First-principles data

Crystal	Symmetry	Case	Method	Calculated band gap [eV]	experiment
NbRu3	I4/mmm	(100) surface, 5.8 Å film	DFT-HSE06	0.00	bulk NbRu3 (phase not stated): band gap 0 eV (a metal, no gap)
BaAu5 (10-10) surface	P6/mmm	d_slab = 16.0 Å	rev-vdW-DF2	0.00	bulk BaAu5 (P6/mmm): band gap 0 eV (a metal, no gap)
TiNi2 (10-10) surface	P63/mmc	d_slab = 4.1 Å	HSE03	0.00	-
Sr8Te3SeH8	C2/m	-	DD-RSH-CAM	2.83	-